DFT results

## wurtzite-type Al$_{0.75}$Sc$_{0.25}$N containing O at 6.25% of anion sites and charge-balancing cation vacancies at 2.08% of cation sites, (0001) layer under equibiaxial strain of +3%, one Al$_{35}$Sc$_{12}$N$_{45}$O$_3$ special quasi-random cell, domain-wall-free polarity inversion through the h-BN-like layered structure
DFT (LDA) results
P$_s$ = ΔP/2 along the c axis: 91.1 μC/cm2

## wurtzite AlN doped with 8.33% Y on the cation sites, (0001) layer under equibiaxial strain of -2%, one Al$_{44}$Y$_4$N$_{48}$ special quasi-random cell, domain-wall-free polarity inversion through the h-BN-like layered structure
DFT (LDA) results
P$_s$ = ΔP/2 along the c axis: 138.7 μC/cm2